{"compound": "amorphous indium-gallium oxide (1:5 In:Ga)", "system": "Ga atom (neighbours O at 1.84, 1.84 and 1.86 Å; H at 1.67 and 1.93 Å; nearest metal In at 2.91 Å; 1.61 Å from the defect) at an O vacancy holding two H (charge 0; as two H on metals; the missing O was bonded to 1 In and 2 Ga; nearest metals Ga at 1.6 Å, Ga at 2.1 Å, In at 2.4 Å, Ga at 3.2 Å and Ga at 3.6 Å)", "method": "HSE06 ΔSCF on r2SCAN geometries", "remark": "not checked against measurements; a learned potential made the glass", "gallium 2p core-level binding energy minus its mean value in the film without defects [eV]": -0.46}
{"compound": "amorphous In-Ga-Zn-O (In:Ga:Zn = 2:1:1)", "system": "Ga atom (neighbours O at 1.80, 1.83, 1.86 and 1.87 Å; nearest metal Zn at 3.13 Å; 2.27 Å from the defect) at interstitial H (charge +1; as a hydroxyl; nearest metals Ga at 2.3 Å, In at 2.6 Å, In at 2.8 Å, Ga at 3.1 Å and In at 3.2 Å)", "method": "r2SCAN ΔSCF", "remark": "not checked against measurements; a learned potential made the glass; includes a lasting rearrangement of the glass; without the cell's charged background, about 0.2 eV higher per unit of positive charge", "gallium 2p core-level binding energy minus its mean value in the film without defects [eV]": -0.05}
{"compound": "amorphous gallium-zinc oxide (1:5 Ga:Zn)", "system": "Ga atom (neighbours O at 1.81, 1.84 and 1.85 Å; H at 1.61 Å; nearest metal Zn at 2.95 Å; 1.61 Å from the defect) at an O vacancy holding one H (charge +1; as H on metal; the missing O was bonded to 1 Ga and 3 Zn; nearest metals Zn at 1.9 Å, Ga at 2.0 Å, Zn at 2.0 Å, Zn at 2.4 Å and Zn at 3.1 Å)", "method": "HSE06 ΔSCF on r2SCAN geometries", "remark": "not checked against measurements; a learned potential made the glass; without the cell's charged background, about 0.2 eV higher per unit of positive charge", "gallium 2p core-level binding energy minus its mean value in the film without defects [eV]": -0.54}
{"compound": "amorphous Ga-Zn oxide (Ga:Zn = 2:1)", "system": "metal with a share of the trapped electrons at interstitial H (charge -1; with two electrons trapped on metals)", "method": "LAK ΔSCF on r2SCAN geometries", "remark": "not checked against measurements; a learned potential made the glass; without the cell's charged background, about 0.2 eV higher per unit of positive charge; some sites aren't minima in HSE06; most sites include a lasting rearrangement of the glass", "mean Ga 2p core-level binding-energy shift over 39 Ga sites (relative to the Ga mean in the defect-free film) [eV]": -0.51, "minimum Ga 2p core-level binding-energy shift over 39 Ga sites (relative to the Ga mean in the defect-free film) [eV]": -1.07, "shift in Ga 2p core-electron binding energy (ΔCEBE) from the Ga average of the film without defects, maximum of 39 gallium sites [eV]": 0.05, "site-averaged Ga 2p CLS in 3-fold oxygen coordination (34 sites, site BE minus mean Ga BE in the defect-free film) [eV]": -0.53, "site-averaged Ga 2p CLS in 4-fold oxygen coordination (3 sites, site BE minus mean Ga BE in the defect-free film) [eV]": -0.41}
{"compound": "amorphous gallium-zinc oxide (5:1 Ga:Zn)", "system": "metal atom (of those within 4 Å) whose 1s level changes most at interstitial H (charge +1)", "method": "HSE06 ΔSCF on r2SCAN geometries", "remark": "not checked against measurements; a learned potential made the glass; without the cell's charged background, about 0.2 eV higher per unit of positive charge; some sites include a lasting rearrangement of the glass", "mean Ga 2p core-level binding-energy shift over 22 Ga sites (relative to the Ga mean in the defect-free film) [eV]": 0.33, "minimum Ga 2p core-level binding-energy shift over 22 Ga sites (relative to the Ga mean in the defect-free film) [eV]": -0.25, "shift in Ga 2p core-electron binding energy (ΔCEBE) from the Ga average of the film without defects, maximum of 22 gallium sites [eV]": 0.74, "site-averaged Ga 2p CLS in 4-fold oxygen coordination (16 sites, site BE minus mean Ga BE in the defect-free film) [eV]": 0.39, "site-averaged Ga 2p CLS in 5-fold oxygen coordination (5 sites, site BE minus mean Ga BE in the defect-free film) [eV]": 0.19, "mean Zn 2p core-level binding-energy shift over 11 Zn sites (relative to the Zn mean in the defect-free film) [eV]": 0.24}
{"compound": "amorphous In-Ga-Zn oxide (In:Ga:Zn = 2:3:1)", "system": "Ga atom (neighbours O at 1.85, 1.87, 2.11 and 2.16 Å; H at 1.60 Å; nearest metal Ga at 3.30 Å; 1.6 Å from the defect) at an O vacancy holding one H (charge +1; as H on metal; the missing O was bonded to 2 In and 2 Ga; nearest metals Ga at 1.9 Å, Ga at 2.4 Å, In at 2.4 Å, In at 2.8 Å and In at 3.4 Å)", "method": "LAK ΔSCF on r2SCAN geometries", "remark": "not checked against measurements; a learned potential made the glass; without the cell's charged background, about 0.2 eV higher per unit of positive charge", "gallium 2p core-level binding energy minus its mean value in the film without defects [eV]": 0.19}
{"compound": "amorphous In-Ga-Zn-O (In:Ga:Zn = 1:3:6)", "system": "Ga atom (neighbours O at 1.83, 1.85 and 1.92 Å; H at 1.58 Å; nearest metal Ga at 2.94 Å; 1.58 Å from the defect) at an O vacancy holding one H (charge -1; as H on metal; the missing O was bonded to 1 Ga and 3 Zn; nearest metals Ga at 1.8 Å, Zn at 2.0 Å, Zn at 2.0 Å, Zn at 2.6 Å and In at 3.3 Å)", "method": "LAK ΔSCF on r2SCAN geometries", "remark": "not checked against measurements; a learned potential made the glass; it may ionize in a larger cell; metals trap two of the electrons, and in HSE06 such forms are almost never as stable as charge +1; without the cell's charged background, about 0.2 eV higher per unit of positive charge", "gallium 2p core-level binding energy minus its mean value in the film without defects [eV]": 0.06}
{"compound": "amorphous indium-gallium oxide (1:2 In:Ga)", "system": "Ga atom (neighbours O at 1.82, 1.88, 1.91 and 1.92 Å; nearest metal Ga at 2.99 Å; 2.25 Å from the defect) at an O vacancy (charge +2; the missing O was bonded to 3 Ga; nearest metals Ga at 2.0 Å, Ga at 2.1 Å, Ga at 2.2 Å, In at 3.2 Å and Ga at 3.7 Å)", "method": "HSE06 ΔSCF on r2SCAN geometries", "remark": "not checked against measurements; a learned potential made the glass; includes a lasting rearrangement of the glass; without the cell's charged background, about 0.2 eV higher per unit of positive charge", "gallium 2p core-level binding energy minus its mean value in the film without defects [eV]": 0.89}